First-principles data

ωB97M-V//PBE0-D3(BJ) predicts that the gas-phase reaction Ru(C2Me2)(CO)4 → Ru(CO)4 + butyne (C2Me2: 2-butyne, butyne: 2-butyne) (remark: this method missed its lab check) has a Gibbs energy change on reaction at 500 K and 1 bar of 19 kJ/mol and a Gibbs energy change on reaction at 700 K and 1 bar of -17 kJ/mol. PBEsol on HSE06 geometries gives the point defect Ca_Ga in gallium mononitride (GaN) (charge 0, spin 1/2, about Cs symmetry, nucleus: Ga with 4 N at 1.93 to 1.95 Å, 4.67 Å from the atom with the most spin, mean of 2 alike) an e²qQ/h for ⁶⁹Ga of -3.80 MHz and a site spin magnetisation (Voronoi-cell integration) of 0.003 electrons. ωB97X-D3(BJ) predicts that gaseous Ti(CH3S)Br3 has a permanent electric dipole moment (μ) of 2.30 D. r²SCAN+rVV10 gives a shorted capacitor of wurtzite AlN (0001) between Pt(111) electrodes (8 cation planes thick, fcc Pt strained to fit the film, abrupt single-domain model, with 1/3 H added for each outermost cation at its top interface, polarized toward the top interface, planes counted from the interface that the polarization points away from) (remark: not checked against measurements; an electrode reconstructed) an out-of-plane polar cation–anion displacement in cation layer 1 of 0.51 Å, an out-of-plane polar cation–anion displacement in cation layer 2 of 0.58 Å, an out-of-plane polar cation–anion displacement in cation layer 3 of 0.59 Å, an out-of-plane polar cation–anion displacement in cation layer 4 of 0.59 Å, an out-of-plane polar cation–anion displacement in cation layer 5 of 0.59 Å and an out-of-plane polar cation–anion displacement in cation layer 6 of 0.59 Å. PBEsol on HSE06 geometries predicts that the Al_Hf–La_Hf pair in ordered Hf0.5Zr0.5O2 (Pc, no. 7) (polar orthorhombic phase, Hf and Zr in alternate (001) planes, charge -1, spin 1/2, about C1 symmetry, nucleus: Al with 6 O at 1.88 to 2.02 Å, part of the defect, 1.88 Å from the atom with the most spin) (remark: this charge is never the stable one; the isotropic part lacks core polarization) has an isotropic component of the aluminum-27 hyperfine interaction of -23.9 MHz and a b(²⁷Al) = (A_∥ − A_iso)/2 of 0.88 MHz. HISS predicts that the V_Hf–H_i pair in m-hafnium(IV) oxide (total magnetic moment 0 μB for q = -1 and 1 μB for q = -2, metastable configuration at q = -2) (remark: a lower electronic state was found; one charge is never the lowest (negative U); from an extrapolated curve; such values missed their lab check) has a reorganization energy in charge state -2, from the optimized geometry of charge state -1 of 4.80 eV. r²SCAN+rVV10 gives the etch step (*NH)2(*O)Si(OH) + H2O(g) → (*NH)(*O)Si(OH)2 + *NH2 (H2O breaking the Si-N back bond, with a neighbouring group of the surface as the proton's relay) on a-Si2N2O with coverages of 1.7 nm⁻² for NH2, 3.4 nm⁻² for OH and 3.4 nm⁻² for NH (at the Si atom initially bonded to two O (1.62, 1.66 Å) and two N (1.70, 1.73 Å), 1.73 Å bond cleaved, 1.18 nm² surface cell) (remark: one patch of a glass that a learned potential made; one site of one small amorphous model; the surface is metastable, as it has a lower form) a zero-point vibrational energy (ZPVE) correction to the barrier height from the adsorbed state of -0.06 eV, a ZPE correction to the transition-state energy relative to the separated reactants of 0.05 eV and a ZPE(adsorbed reactant state) − ZPE(separated reactants) of 0.1 eV. RPBE on r²SCAN geometries predicts that Ir diffusing by the vacancy mechanism in Ta2AlC (P63/mmc, no. 194) (substituting for Al, as a complex with a vacant Al site) (remark: not checked against measurements) has an E_b(solute–vacancy), with E_b > 0 for attraction of -0.05 eV. r2SCAN gives an In atom (bonded to 6 O; 3.41 Å from the defect) at interstitial H (charge -1; as a hydroxyl; nearest metals In at 2.6 Å, In at 2.6 Å, In at 2.7 Å, In at 2.7 Å and In at 3.1 Å) in amorphous In-Ga oxide (In:Ga = 3:1) (remark: such values missed their lab check, which had only other elements; a learned potential made the glass; metals trap two of the electrons, and in HSE06 such forms are almost never as stable as charge +1; includes a lasting rearrangement of the glass) a ¹¹⁵In nuclear quadrupole coupling constant (C_Q) of 161 MHz and a quadrupolar asymmetry parameter η_Q of 0.78. TASK predicts that N on O's site near the interface of amorphous Al2O3 on bixbyite In2O3(001) (7.2 Å into the bixbyite In2O3 from interface 1) (remark: one site in one model; the defect moves or rebonds away from this site; an unsure charge correction; the same calculation in HSE06 missed its lab check) has a +4/+2 transition level above the VBM of bixbyite In2O3 of 0.44 eV. RPBE//r²SCAN+rVV10 predicts that the reaction AsH2C(CH3)3(g) → AsHC(CH3)3* + H* (dissociative adsorption) at the two atoms of one dimer (bare As and bare As) on AlAs (001) (clean, c(4x4) beta reconstruction) (at the center dimer of a dimer block, 1.28 nm² supercell) (remark: r2SCAN+rVV10 missed its lab check on barriers) has an energy barrier measured from the adsorbed state of 1.65 eV, a transition-state energy relative to the separated reactants of 1.91 eV and an overall energy barrier (largest rise from any state to a later one) of 1.91 eV. rev-vdW-DF2 gives the band of the N-C stretch of CH2 bonded to C and N (mixed with the rock of CH3 bonded to C; C-C stretch of CH3 bonded to C; the 3rd highest in wavenumber of 3 such; one mode per cell) at the reacting site before the step O-H* + O-Hf(NEtMe)3* → (O)2Hf(NEtMe)2* + HNEtMe (earlier: Hf(NEtMe)4 binds at O-H and loses NEtMe as HNEtMe) on amorphous SiO2 surface model (OH coverage = 4.1 nm⁻²) (slab model with a cell area of 1.5 nm²) (remark: one small patch, and a learned potential made the glass) an avg. bond length (stretching bonds) of 1.468 Å.